Relaxed structures from a DFT study of the gas-phase silylation Ta(N(CH3)2)5 + Si2H6 → Ta(N(CH3)2)4(SiH3) + SiH3N(CH3)2

They can include metastable forms and fragments. Learned potentials proposed many of the starting structures.

The products' complex (10 C, 36 H, 5 N, 2 Si and 1 Ta atoms, singlet), relaxed in ωB97X-D3(BJ):
54
pbc="F F F"
Ta 0.446 -0.854 0.139
C 1.502 1.447 1.88
H 2.467 1.614 2.395
H 1.565 1.888 0.878
H 0.72 1.99 2.442
N 1.213 0.022 1.801
C 1.132 -0.543 3.14
H 0.878 -1.61 3.097
H 2.097 -0.428 3.668
H 0.358 -0.033 3.746
C 0.1 -3.789 0.893
H -0.91 -3.519 0.554
H 0.449 -4.657 0.302
H 0.026 -4.111 1.949
N 1 -2.659 0.754
C 2.359 -2.974 1.148
H 2.41 -3.301 2.205
H 3.009 -2.093 1.042
H 2.778 -3.789 0.527
C 1.252 0.55 -2.493
H 1.821 -0.034 -3.242
H 1.481 1.618 -2.667
H 0.181 0.397 -2.673
N 1.606 0.155 -1.139
C 3.02 0.383 -0.881
H 3.286 0.075 0.139
H 3.654 -0.182 -1.592
H 3.277 1.455 -0.988
C -0.42 3.373 -0.661
H 0.245 2.53 -0.915
H -0.01 3.861 0.236
H -0.382 4.101 -1.496
N -1.765 2.894 -0.401
C -2.37 2.221 -1.535
H -3.383 1.878 -1.278
H -1.782 1.328 -1.81
H -2.441 2.874 -2.428
C -2.251 -1.593 -1.556
H -2.446 -1.241 -2.588
H -2.812 -0.953 -0.867
H -2.659 -2.62 -1.483
N -0.837 -1.569 -1.255
C -0.119 -2.423 -2.2
H -0.277 -2.085 -3.242
H -0.457 -3.474 -2.13
H 0.966 -2.411 -2.011
Si -1.688 0.095 1.344
H -1.934 -1.066 2.28
H -1.464 1.249 2.264
H -3.025 0.335 0.729
Si -2.749 3.73 0.737
H -3.266 5.043 0.235
H -3.924 2.887 1.066
H -1.927 4.016 1.94
